Simulation summary

At the DFT (r2SCAN) level, moganite-type AlO4P (T = 600 K) shows a median group velocity vg of the heat carriers in the direction of maximum thermal conductivity of 2.6 km/s and a median lifetime of phonons carrying heat along the best-conducting direction of 4.1 ps.

At the DFT (r2SCAN) level, SrSO4 (P6422) (at 600 K) shows a median group velocity vg of the heat carriers in the direction of maximum thermal conductivity of 2.3 km/s.